First-principles data

N at the coincidence interface of Mo(110) with Ti-terminated TiN(111), one solute atom per 0.98 nm², matched at 14:13 surface cells, rotated by 0.8°, TiN strained by 0.2% and -2.7%
functional: DFT (r2SCAN)
remark: not checked against measurements; an idealized interface, with no sites tried inside the TiN
free-surface segregation energy from an interstitial site in bulk Mo (negative if bound) (solute on the TiN fracture surface): -3.27 eV

clean (10$\bar{1}$0)-oriented AlN surface, surface Al atom (bonded to 3 N, and to C of the adsorbate; 0.1 Å above the adsorbate-free surface's top heavy atom) beside reacted AlMe3 (split into C2H6Al (on Al and N) and CH3 (on Al)), coverage 1.08 per nm²
functional: PBEsol ΔSCF on r2SCAN+rVV10 geometries
remark: its lab check passed, but had no case like this; its calibration, in a metal, may not carry over; other products may be lower
core-level Al 2p3/2 binding energy (from the vacuum level of the adsorbate-free surface, calibrated to one measured line): 77.41 eV

(0001) surface of wurtzite CoO bearing 5.7 bridging OH groups per square nanometre, representing cobalt native oxide, reaction O-H* + Ru(EtCp)2 → O-Ru(EtCp)* + EtCpH (Ru(EtCp)2 = bis(ethylcyclopentadienyl)ruthenium), 1.40 nm² cell
functional: HSE06-D3(BJ)//r2SCAN+rVV10
remark: not checked against measurements
reaction energy (from the separated reactants to the adsorbed products): 0.56 eV
reaction energy (from the separated reactants to the separated products): 1.53 eV
desorption energy of the gaseous product: 0.97 eV

amorphous indium-gallium oxide (3:1 In:Ga), O atom (bonded to 3 In and 1 Ga; 3.78 Å from the defect) at an O vacancy holding two H (charge +2; as one H on metal and a hydroxyl; the missing O was bonded to 3 In; nearest metals In at 1.8 Å, In at 2.2 Å, In at 2.3 Å, In at 3.7 Å and In at 3.7 Å)
functional: LAK on r2SCAN geometries
remark: such values missed their lab check; a learned potential made the glass
quadrupole coupling C_Q of ¹⁷O: 2.30 MHz

the reaction cyclo[C(CH2CH3)CH2CH2CHCH]* → EtCpH* + H* on Rh(111), EtCpH: 1-ethylcyclopentadiene
functional: rev-vdW-DF2
remark: not checked against measurements
reaction energy (each species adsorbed separately): -0.40 eV

ion-pair production in the gas phase (e + IrHF$_{3}$ → IrF$_{3}$⁺ + H⁻ + e)
functional: B2GP-PLYP-D3(BJ)//ωB97X-D3(BJ)
remark: not checked against measurements; includes a large, rough spin-orbit shift; a ground state's spin is unsure
thermochemical threshold energy at 0 K: 12.68 eV

single Ru adatom on the Ta_0.75Sb_0.25 top layer of Ta(110)
functional: transition-state theory on RPBE with r2SCAN+rVV10's prefactor
remark: not checked against measurements; probably depends on the cell's size; the added element's arrangement is assumed
rate per path of hopping in the easiest direction (25 °C): 2.2e-05 s⁻¹
rate per path of hopping in the easiest direction (100 °C): 0.061 s⁻¹
rate per path of hopping in the easiest direction (250 °C): 500 s⁻¹
rate per path of hopping in the easiest direction (400 °C): 75000 s⁻¹

InGaZnO$_{4}$ in a low-density amorphous state at 4.75 g/cm³, Ga atom (bonded to 4 O; 3.53 Å from the defect) at an O vacancy (charge 0; the missing O was bonded to 2 In, 1 Ga and 1 Zn; nearest metals Ga at 2.0 Å, Zn at 2.5 Å, In at 2.6 Å, In at 2.9 Å and Zn at 3.3 Å)
functional: HSE06 on r2SCAN geometries
remark: such values missed their lab check; a learned potential made the glass
quadrupole coupling C_Q of ⁷¹Ga: 17.5 MHz

H_i in a-In-Ga-Zn-O (In:Ga:Zn = 1:3:2), charge +1, as a hydroxyl whose O is bonded to Ga at 1.88 Å, In at 2.59 Å, with the next O 2.25 Å from H
functional: DFT (r2SCAN)
remark: a learned potential made the glass; this method's wavenumbers just missed their lab check
harmonic O-H stretch wavenumber: 3694 cm-1
O-H bond length: 0.968 Å
Bader charge of H: 0.57 e

gaseous [Pb(OH)2]2
functional: PBE0-D3(BJ)
shortest Pb-O distance (centre to ligand): 2.079 Å
longest Pb-O distance (centre to ligand): 2.313 Å
intrinsic atomic orbital charge on the central Pb: 0.99 e
Bader charge on the central Pb: 1.29 e
distance between the two central atoms: 3.570 Å

hydroxylated monoclinic ZrO2(-111), with 4.5 bridging OH per nm², reaction O-H* + MoO2Cl2 → O-MoO2Cl* + HCl at a full inhibitor layer of ethanol (bound by EtOH + OH* → C2H5O* + H2O; 4.5 per nm²), less one molecule per cell,, 1.33 nm² cell
functional: ωB97M-V//r2SCAN+rVV10
remark: not checked against measurements; the separated products may be too high
reaction energy (from the separated reactants to the separated products): -1.29 eV

(Gd, Ge)-codoped ZrO$_{2}$ in the antipolar Pbca structure (6.25% and 3.12% cation substitution, respectively, with compensating vacancies at 1.56% of O sites), stress-free, one quasi-random Zr29Gd2GeO63 cell
functional: r2SCAN+rVV10
remark: not checked against measurements
shortest edge of the pseudocubic cell: 5.060 Å
middle edge of the pseudocubic cell: 5.086 Å
longest edge of the pseudocubic cell: 5.268 Å

an isolated pair of neutral Li and Ar atoms, lowest electronic state found, relative to the separate atoms
functional: scalar-relativistic Hartree-Fock
remark: not checked against measurements
interaction energy (2 Å apart): 0.680 eV
interaction energy (2.2 Å apart): 0.425 eV
interaction energy (2.4 Å apart): 0.308 eV
interaction energy (2.6 Å apart): 0.244 eV
interaction energy (2.8 Å apart): 0.197 eV
interaction energy (3 Å apart): 0.159 eV

C at the Cu(111)/TiN(111) coincidence interface with Ti-terminated TiN, one solute atom per 0.66 nm², matched at 4:3 surface cells, rotated by 30°, TiN strained by -2.4% and -2.4%
functional: DFT (PBEsol)
remark: not checked against measurements; an idealized interface, with no sites tried inside the TiN
segregation energy from an interstitial site in bulk Cu (negative if bound) (most stable site): -2.20 eV

C at the symmetric [1$\bar{2}$10] tilt grain boundary with (10$\bar{1}$1) boundary plane in hcp Ru, one solute atom per 0.66 nm²
functional: DFT (r2SCAN)
remark: not checked against measurements
free-surface segregation energy from an interstitial site in bulk Ru (negative if bound) (solute at its most stable site on either fracture surface): -2.29 eV

adsorbed NHNH on Cu(111)
functional: optB88-vdW//rev-vdW-DF2
remark: the same calculation in rev-vdW-DF2 missed its lab check
adsorption energy (negative if bound): -0.91 eV
formation energy (against NH3(g) and H2(g)): 2.27 eV

gaseous InMeBr, name: bromo(methyl)indium
functional: CCSD(T)//ωB97X-D3(BJ)
remark: not checked against measurements
vertical ionization energy: 7.79 eV
adiabatic ionization energy: 6.85 eV
vertical electron affinity: 1.76 eV
adiabatic electron affinity: 2.23 eV
anion vertical detachment energy: 2.48 eV

cobalt (Co) (space group P6$_{3}$/mmc), substitutional Ta on the Co site at a prismatic ⟨a⟩ edge dislocation, Burgers vector 1/3⟨11-20⟩, line along [0001], glide plane (1-100), one defect per 8.2 Å of line
functional: RPBE
distance from Ta to its nearest atom (in the bulk): 2.58 Å
Löwdin charge of Ta (in the bulk): -0.16 e
Hirshfeld moment of Ta (in the bulk): 0.55 μB

dissociative electron attachment to gas-phase ZrF(OH) yielding Zr(OH)⁻ + F
functional: PBE0-D3(BJ)//ωB97X-D3(BJ)
remark: not checked against measurements; a ground state's spin is unsure
thermochemical threshold energy at 0 K: 6.11 eV

solid LaF$_{3}$ (space group P-3c1), etch reaction LaF3(s) + 3 H2(g) → LaH3(g) + 3 HF(g)
functional: RPBE//r2SCAN+rVV10
remark: only r2SCAN+rVV10 has a lab check's verdict
overall reaction energy per atom removed: 9.74 eV

wurtzite AlN with 16.7% Dy on the cation sublattice, stress-free, one quasi-random Al40Dy8N48 cell
functional: r2SCAN+rVV10
volume per cation site: 22.86 Å³
c/a ratio: 1.578
mean internal parameter u: 0.3859

amorphous Si$_{3}$N$_{4}$, surface groups: 4.3 NH$_{2}$/nm² + 4.3 NH/nm², reaction Ru(tmm)(CO)3 → Ru(tmm)(CO)2* + CO (Ru(tmm)(CO)3 = tricarbonyl(trimethylenemethane)ruthenium) at a full inhibitor layer of acetylacetone (enol) (bound by Hacac + NH2* → C5H7O2* + NH3; 3.4 per nm²), less one molecule per cell,, 1.16 nm² cell
functional: optB88-vdW//r2SCAN+rVV10
remark: not checked against measurements; from a constrained structure, not a true saddle; its edge-sharing tetrahedra may be unusually reactive; one patch of a glass that a learned potential made; the slab has a lower form
transition-state energy (relative to the separated reactants): 0.92 eV
activation barrier (from the adsorbed state): 1.83 eV
shift of the transition-state energy by the inhibitor (inhibited less uninhibited surface, each at its best site): 0.22 eV

amorphous In-Ga-Zn oxide (In:Ga:Zn = 1:3:6), O atom (bonded to 1 In and 2 Ga at 1.84 to 2.09 Å), defect-free, quenched sample 2
functional: HSE06 on r2SCAN geometries
remark: such values missed their lab check; a learned potential made the glass
quadrupole coupling C_Q of ¹⁷O: 5.27 MHz

4H-silicon carbide (space group P6$_{3}$mc), Pt on the Si site, on the hexagonal site of Si, net spin 1 μB at charge +1 and 2 μB at charge 0
functional: DD-r2SCAN
remark: the spin is unsure; such values missed their lab check
relaxation energy (charge +1, from the geometry of charge 0): 0.29 eV
Huang Rhys factor (charge +1, from the geometry of charge 0): 4.6
effective phonon energy (charge +1, along the +1/0 configuration coordinate): 51 meV
relaxation energy (charge 0, from the geometry of charge +1): 0.30 eV
Huang Rhys factor (charge 0, from the geometry of charge +1): 4.6
effective phonon energy (charge 0, along the +1/0 configuration coordinate): 55 meV